First-principles data

At the ωB97X-D3(BJ) level, gaseous [ZnCl2]2 (name: zinc dichloride dimer) shows a Hirshfeld partial charge on each zinc atom of 0.48 e, a lowest Cl Hirshfeld atomic charge of -0.31 e and a most positive stockholder (Hirshfeld) charge of any Cl atom of -0.17 e.